Simulation summary

* amorphous InZnO_x (In/Zn = 1/3), Zn atom (bonded to 4 O at 1.93 to 2.08 Å), defect-free, quenched sample 1: LAK on r²SCAN geometries (remark: such values missed their lab check; a learned potential made the glass) nuclear quadrupole coupling constant C_Q of ⁶⁷Zn -20.6 MHz
* amorphous multicomponent oxide with In, Ga and Zn cations in a mole ratio of 2:1:2, Zn atom (bonded to 4 O; 3.90 Å from the defect) at an O vacancy (charge 0; the missing O was bonded to 3 In and 1 Ga; nearest metals Ga at 1.6 Å, In at 1.9 Å, In at 2.4 Å, In at 2.4 Å and Ga at 3.5 Å): HSE06 on r²SCAN geometries (remark: such values missed their lab check; a learned potential made the glass) nuclear quadrupole coupling constant C_Q of ⁶⁷Zn -28.7 MHz
* amorphous form of InGaZnO4, Zn atom (bonded to 4 O; 4.00 Å from the defect) at an O vacancy (charge 0; the missing O was bonded to 1 In, 1 Ga and 2 Zn; nearest metals In at 1.7 Å, Zn at 1.9 Å, Zn at 2.1 Å, Ga at 2.6 Å and In at 3.3 Å): LAK on r²SCAN geometries (remark: such values missed their lab check; a learned potential made the glass) nuclear quadrupole coupling constant C_Q of ⁶⁷Zn 16.3 MHz
* amorphous InZnO_x (In/Zn = 1/5), Zn atom (bonded to 4 O; 3.23 Å from the defect) at an O vacancy holding one H (charge -1; as H on metal; the missing O was bonded to 4 Zn; nearest metals Zn at 1.8 Å, Zn at 1.9 Å, Zn at 2.4 Å, Zn at 2.6 Å and Zn at 3.2 Å): r²SCAN (remark: such values missed their lab check; a learned potential made the glass; it may ionize in a larger cell; metals trap two of the electrons, and in HSE06 such forms are almost never as stable as charge +1) nuclear quadrupole coupling constant C_Q of ⁶⁷Zn 21.0 MHz, electric-field-gradient (EFG) asymmetry η 0.56
* amorphous multicomponent oxide with In, Ga and Zn cations in a mole ratio of 2:1:1, Zn atom (bonded to 5 O; 3.23 Å from the defect) at interstitial H (charge -1; as a hydroxyl; nearest metals Ga at 2.4 Å, Ga at 2.7 Å, In at 2.7 Å, Ga at 2.8 Å and Ga at 3.1 Å): r²SCAN (remark: such values missed their lab check; a learned potential made the glass; the structure isn't a minimum in HSE06; it may ionize in a larger cell; metals trap two of the electrons, and in HSE06 such forms are almost never as stable as charge +1) nuclear quadrupole coupling constant C_Q of ⁶⁷Zn 17.3 MHz, electric-field-gradient (EFG) asymmetry η 0.46
* amorphous multicomponent oxide with In, Ga and Zn cations in a mole ratio of 1:1:2, Zn atom (bonded to 4 O at 1.96 to 2.08 Å), defect-free, quenched sample 1: LAK on r²SCAN geometries (remark: such values missed their lab check; a learned potential made the glass) nuclear quadrupole coupling constant C_Q of ⁶⁷Zn -13.5 MHz
* amorphous InZnO_x (In/Zn = 1/1), Zn atom (bonded to 3 O and 1 H; to 4 O without the defect; 1.89 Å from the defect) at an O vacancy holding one H (charge +1; as H on metal; the missing O was bonded to 2 In and 1 Zn; nearest metals Zn at 1.9 Å, In at 1.9 Å, In at 2.1 Å, Zn at 3.4 Å and Zn at 3.5 Å): LAK on r²SCAN geometries (remark: such values missed their lab check; a learned potential made the glass) nuclear quadrupole coupling constant C_Q of ⁶⁷Zn 35.7 MHz
* amorphous GaZnO_x (Ga/Zn = 1/5), Zn atom (bonded to 4 O; 2.22 Å from the defect) at an O vacancy (charge +2; the missing O was bonded to 1 Ga and 3 Zn; nearest metals Zn at 2.1 Å, Zn at 2.2 Å, Zn at 2.3 Å, Ga at 2.4 Å and Zn at 3.5 Å): HSE06 on r²SCAN geometries (remark: such values missed their lab check; a learned potential made the glass; includes a lasting rearrangement of the glass) nuclear quadrupole coupling constant C_Q of ⁶⁷Zn 34.4 MHz
* amorphous multicomponent oxide with In, Ga and Zn cations in a mole ratio of 4:2:3, Zn atom (bonded to 4 O at 1.90 to 2.04 Å), defect-free, quenched sample 5: r²SCAN (remark: such values missed their lab check; a learned potential made the glass) nuclear quadrupole coupling constant C_Q of ⁶⁷Zn 23.0 MHz, electric-field-gradient (EFG) asymmetry η 0.25
* amorphous GaZnO_x (Ga/Zn = 1/2), Zn atom (bonded to 4 O; 3.77 Å from the defect) at an O vacancy (charge 0; the missing O was bonded to 1 Ga and 2 Zn; nearest metals Ga at 1.5 Å, Zn at 1.6 Å, Zn at 2.0 Å, Ga at 3.1 Å and Zn at 3.6 Å): LAK on r²SCAN geometries (remark: such values missed their lab check; a learned potential made the glass) nuclear quadrupole coupling constant C_Q of ⁶⁷Zn 25.5 MHz
* amorphous GaZnO_x (Ga/Zn = 1/1), Zn atom (bonded to 4 O; 3.76 Å from the defect) at an O vacancy (charge 0; the missing O was bonded to 2 Ga and 2 Zn; nearest metals Ga at 1.4 Å, Ga at 1.6 Å, Zn at 2.3 Å, Zn at 2.8 Å and Zn at 2.9 Å): r²SCAN (remark: such values missed their lab check; a learned potential made the glass) nuclear quadrupole coupling constant C_Q of ⁶⁷Zn -21.3 MHz, electric-field-gradient (EFG) asymmetry η 0.36
* amorphous In-Ga-Zn oxide (In:Ga:Zn = 5:1:6), Zn atom (bonded to 4 O; 2.51 Å from the defect) at interstitial H (charge +1; as a hydroxyl; nearest metals Zn at 2.5 Å, Zn at 2.6 Å, In at 2.6 Å, In at 2.6 Å and In at 2.8 Å): LAK on r²SCAN geometries (remark: such values missed their lab check; a learned potential made the glass) nuclear quadrupole coupling constant C_Q of ⁶⁷Zn -13.6 MHz
* amorphous multicomponent oxide with In, Ga and Zn cations in a mole ratio of 1:3:2, Zn atom (bonded to 4 O; 3.19 Å from the defect) at an O vacancy holding one H (charge -1; as H on metal; the missing O was bonded to 1 In, 1 Ga and 1 Zn; nearest metals Zn at 1.8 Å, In at 2.3 Å, Ga at 2.8 Å, Zn at 3.2 Å and Ga at 3.5 Å): HSE06 on r²SCAN geometries (remark: such values missed their lab check; a learned potential made the glass; metals trap two of the electrons, and in HSE06 such forms are almost never as stable as charge +1; includes a lasting rearrangement of the glass) nuclear quadrupole coupling constant C_Q of ⁶⁷Zn 17.3 MHz
* amorphous Ga-Zn oxide (Ga:Zn = 2:1), Zn atom (bonded to 4 O; 2.19 Å from the defect) at an O vacancy holding one H (charge +1; as H on metal; the missing O was bonded to 2 Ga and 1 Zn; nearest metals Ga at 1.8 Å, Zn at 2.2 Å, Ga at 2.8 Å, Ga at 3.1 Å and Ga at 3.3 Å): LAK on r²SCAN geometries (remark: such values missed their lab check; a learned potential made the glass) nuclear quadrupole coupling constant C_Q of ⁶⁷Zn -27.7 MHz
* amorphous multicomponent oxide with In, Ga and Zn cations in a mole ratio of 1:4:1, Zn atom (bonded to 4 O; to 5 O without the defect; 3.74 Å from the defect) at an O vacancy holding one H (charge +1; as H on metal; the missing O was bonded to 3 Ga; nearest metals Ga at 1.8 Å, Ga at 2.3 Å, Ga at 2.8 Å, Ga at 3.0 Å and Ga at 3.1 Å): r²SCAN (remark: such values missed their lab check; a learned potential made the glass) nuclear quadrupole coupling constant C_Q of ⁶⁷Zn -8.1 MHz, electric-field-gradient (EFG) asymmetry η 0.18
* amorphous InZnO_x (In/Zn = 1/2), Zn atom (bonded to 4 O at 1.92 to 2.05 Å), defect-free, quenched sample 2: HSE06 on r²SCAN geometries (remark: such values missed their lab check; a learned potential made the glass) nuclear quadrupole coupling constant C_Q of ⁶⁷Zn 29.2 MHz
* amorphous multicomponent oxide with In, Ga and Zn cations in a mole ratio of 2:1:3, Zn atom (bonded to 4 O; 3.55 Å from the defect) at an O vacancy holding one H (charge -1; as H on metal; the missing O was bonded to 1 In, 2 Ga and 1 Zn; nearest metals Ga at 1.3 Å, In at 1.7 Å, Zn at 2.7 Å, Ga at 3.1 Å and Zn at 3.3 Å): LAK on r²SCAN geometries (remark: such values missed their lab check; a learned potential made the glass; metals trap two of the electrons, and in HSE06 such forms are almost never as stable as charge +1; the sign means little, as η is near 1) nuclear quadrupole coupling constant C_Q of ⁶⁷Zn 12.6 MHz
* amorphous multicomponent oxide with In, Ga and Zn cations in a mole ratio of 1:2:1, Zn atom (bonded to 3 O; to 4 O without the defect; 2.89 Å from the defect) at interstitial H (charge -1; as a hydroxyl; nearest metals Ga at 2.4 Å, Zn at 2.5 Å, Zn at 2.5 Å, In at 2.6 Å and Ga at 2.8 Å): r²SCAN (remark: such values missed their lab check; a learned potential made the glass; metals trap two of the electrons, and in HSE06 such forms are almost never as stable as charge +1) nuclear quadrupole coupling constant C_Q of ⁶⁷Zn 17.8 MHz, electric-field-gradient (EFG) asymmetry η 0.82
* amorphous multicomponent oxide with In, Ga and Zn cations in a mole ratio of 1:1:4, Zn atom (bonded to 5 O at 1.95 to 2.38 Å), defect-free, quenched sample 3: HSE06 on r²SCAN geometries (remark: such values missed their lab check; a learned potential made the glass) nuclear quadrupole coupling constant C_Q of ⁶⁷Zn 22.4 MHz
* amorphous In-Ga-Zn oxide (In:Ga:Zn = 3:2:1), Zn atom (bonded to 4 O; 3.92 Å from the defect) at an O vacancy (charge +2; the missing O was bonded to 4 In; nearest metals In at 2.4 Å, In at 2.6 Å, In at 2.6 Å, In at 2.7 Å and Ga at 3.8 Å): LAK on r²SCAN geometries (remark: such values missed their lab check; a learned potential made the glass) nuclear quadrupole coupling constant C_Q of ⁶⁷Zn 17.5 MHz
* amorphous In-Ga-Zn oxide (In:Ga:Zn = 1:3:6), Zn atom (bonded to 4 O; 3.42 Å from the defect) at an O vacancy holding one H (charge -1; as H on metal; the missing O was bonded to 2 Ga and 2 Zn; nearest metals Ga at 1.3 Å, Zn at 1.8 Å, Zn at 2.0 Å, Zn at 3.1 Å and Ga at 3.6 Å): HSE06 on r²SCAN geometries (remark: such values missed their lab check; a learned potential made the glass; metals trap two of the electrons, and in HSE06 such forms are almost never as stable as charge +1; includes a lasting rearrangement of the glass) nuclear quadrupole coupling constant C_Q of ⁶⁷Zn 26.3 MHz